1. Sn$_{2}$STe (space group R-3m, #166), (11-20) face, 4.3 Å slab: SCAN (remark: doubtful: it includes the strain energy of another functional's geometry) surface energy 0.13 J/m²
2. ScAuGe (space group P4/nmm, #129), (1 0 0) face, 4.8 Å slab: DFT (PBEsol) (remark: doubtful: it includes the strain energy of another functional's geometry) surface energy 0.87 J/m²
3. fluorite-type CoSi2 (space group Fm-3m), (110) surface, 9.4 Å film: MACE-MPA-0 (machine-learned potential) surface energy 1.61 J/m²
4. antifluorite Li$_{2}$S (space group Fm-3m, #225), (1 1 1) face, 16.4 Å slab: PET-MAD-S 1.6+D3(BJ) (machine-learned potential) surface energy 0.60 J/m²
5. LiAlO$_{2}$ (space group P4$_{1}$2$_{1}$2, #92), (0 0 1) face, 7.8 Å slab: MACE-MPA-0 (machine-learned potential) surface energy 1.56 J/m²
6. KNaI$_{2}$ (space group R-3m, #166), (11-20) face, 9.4 Å slab: PBE+D4 (remark: doubtful: it includes the strain energy of another functional's geometry) surface energy 0.23 J/m²
7. AlBN$_{2}$ (space group R3m, #160), (11-20) face, 8.6 Å slab: DFT-LDA (remark: doubtful: it includes the strain energy of another functional's geometry) surface energy 1.81 J/m²
8. Hf2Zr3N5 (space group C2/m), (100) surface, 13.9 Å film: MACE-MPA-0 (machine-learned potential) surface energy 2.51 J/m²
9. AlGa3N4 (space group Cm), (010) surface, 6.3 Å film: DFT-LDA (remark: doubtful: it includes the strain energy of another functional's geometry) surface energy 2.24 J/m²
10. HgZnSeTe (space group P3m1, #156), (11-20) face, 10.8 Å slab: r2SCAN meta-GGA surface energy 0.21 J/m²
11. hcp Ni, (0001) face, 12.1 Å slab: WC (remark: doubtful: it includes the strain energy of another functional's geometry) surface energy 2.19 J/m² [measured: Ni (Fm-3m): mean surface energy 1.94 J/m² (at melting point, in vacuum, zero creep)]
12. TaNbCN (space group R3m, #160), (11-20) face, 9.5 Å slab: DFT (PBE) surface energy 2.63 J/m²
13. NaBiS$_{2}$ (space group R-3m, #166), (11-20) face, 6.0 Å slab: DFT-LDA surface energy 0.82 J/m²
14. HfTiN$_{2}$ (space group P4/mmm, #123), (1 1 0) face, 6.6 Å slab: DFT (PBEsol) surface energy 1.56 J/m²
15. fcc Ag, (1 1 0) face, 8.5 Å slab: SCC-DFTB (tight binding) surface energy 1.23 J/m² [measured: Ag (Fm-3m): mean surface energy 1.086 J/m²]
16. Ti$_{2}$GaSeS$_{2}$ (space group C2, #5), (1 0 0) face, 7.1 Å slab: DFT (PBE) (remark: doubtful: it includes the strain energy of another functional's geometry) surface energy 0.38 J/m²
17. SrAgAs (space group P6$_{3}$/mmc, #194), (11-20) face, 8.9 Å slab: revPBE+D3(BJ) (remark: doubtful: it includes the strain energy of another functional's geometry) surface energy 1.30 J/m²
18. Fe$_{2}$SeTe (space group P-6m2, #187), (11-20) face, 5.8 Å slab: DFT (PBEsol) surface energy 0.85 J/m²
19. Pd2TeSe3 (space group P21), (100) surface, 6.1 Å film: SevenNet-l3i5 (machine-learned potential) surface energy 0.16 J/m²
20. In$_{3}$PAsSb (space group Imm2, #44), (1 0 0) face, 6.5 Å slab: DFT-LDA surface energy 0.66 J/m²
21. Nb$_{5}$Sb$_{4}$ (space group I4/m, #87), (0 0 1) face, 5.4 Å slab: DFT (PBE) surface energy 1.45 J/m²
22. NiRu (space group P4/mmm, #123), (1 1 0) face, 9.0 Å slab: DFT (PBEsol) surface energy 2.94 J/m²
23. rock-salt SnSe (space group Fm-3m), (110) surface, 10.5 Å film: rev-vdW-DF2 surface energy 0.55 J/m²
24. CaTa$_{2}$O$_{6}$ (space group P4$_{2}$/mnm, #136), (1 0 0) face, 7.4 Å slab: DFT (PBE) surface energy 0.73 J/m²